{"compound": "trigonal Te", "space_group": "P3121, #152", "system": "substitutional H impurity", "method": "r2SCAN+rVV10", "nearest-neighbour distance dNN of H (neighbour: Te), charge +1 [Å]": 1.73, "off-center displacement of H (charge state +1) [Å]": 1.24, "nearest-neighbour distance dNN of H (neighbour: Te), charge -1 [Å]": 1.70, "off-center displacement of H (charge state -1) [Å]": 1.21}
{"compound": "α-As2Te3", "system": "H in an interstitial position", "method": "HSE06 hybrid DFT", "nearest-neighbour distance dNN of H (neighbour: Te), charge +1 [Å]": 1.69, "nearest-neighbour distance dNN of H (neighbour: As), charge -1 [Å]": 1.54}
{"compound": "rhombohedral Sb2Te3", "system": "H in an interstitial position", "method": "HSE06 hybrid DFT", "nearest-neighbour distance dNN of H (neighbour: Te), charge +1 [Å]": 1.90, "nearest-neighbour distance dNN of H (neighbour: Sb), charge -1 [Å]": 1.72}